{"formula": "ZrBr4", "sg": "P2/c", "case": "+3% biaxial strain in the (001) plane, other dimensions held", "xc": "GLLB-SC", "remark": "doubtful", "average electron effective mass [m₀]": 3.00}
{"formula": "Sr2YSbO6", "sg": "I4/m", "xc": "DFT (PBE)", "average electron effective mass [m₀]": 0.41}
{"formula": "Sr2LaRuO6", "sg": "R-3", "xc": "DFT (PBEsol)", "remark": "not the ground state; doubtful: the gap is so narrow that the bands may be inverted", "average electron effective mass [m₀]": 0.76}
{"formula": "InSc3O6", "sg": "Cm", "case": "(010) biaxial strain, ε = +1.2%", "xc": "DFT (PBEsol)", "average electron effective mass [m₀]": 0.58}
{"formula": "MgZnPI", "sg": "P3m1", "xc": "PBE+D3", "average electron effective mass [m₀]": 0.19}
{"formula": "ScAlTa2O8", "sg": "P2", "xc": "r2SCAN meta-GGA", "average electron effective mass [m₀]": 1.84}
{"formula": "CdHgBeTe3", "sg": "P3m1", "case": "[1-100] axis strained uniaxially by -0.75%", "xc": "DFT (PBE)", "average electron effective mass [m₀]": 0.05}
{"formula": "cubic perovskite CsPbBr3", "case": "3 GPa", "xc": "revPBE+SOC", "average electron effective mass [m₀]": 0.09}
{"formula": "CdZnS2", "sg": "P3m1", "case": "+4.5% biaxial strain in the (11-20) plane", "xc": "PBEsol+D3", "average electron effective mass [m₀]": 0.12}
{"formula": "MgTa2O6", "sg": "P42/mnm", "case": "8 GPa", "xc": "DFT (PBEsol)", "average electron effective mass [m₀]": 1.25}
{"formula": "K2La2Zr3O10", "sg": "I4/mmm", "xc": "DFT (PBE)", "average electron effective mass [m₀]": 1.13}
{"formula": "BaCaSn2O6", "sg": "P4/mmm", "xc": "DFT (PBE)", "average electron effective mass [m₀]": 0.17}
{"formula": "CaH2O2", "sg": "P-3m1", "case": "-1.5% biaxial strain in the (0001) plane", "xc": "PBE+D3(BJ)", "average electron effective mass [m₀]": 0.48}
{"formula": "KLiHI", "sg": "P4mm", "case": "-1.5% biaxial strain in the (100) plane", "xc": "DFT (PBE)", "remark": "doubtful", "average electron effective mass [m₀]": 0.56}
{"formula": "InPO4", "sg": "P3121", "case": "+3% shear strain between [1-100] and [11-20]", "xc": "r2SCAN+rVV10", "average electron effective mass [m₀]": 0.48}
{"formula": "Ga6P5As", "sg": "P-4m2", "case": "+1% strain along the [100] axis, no transverse cell relaxation", "xc": "GLLB-SC", "average electron effective mass [m₀]": 0.32}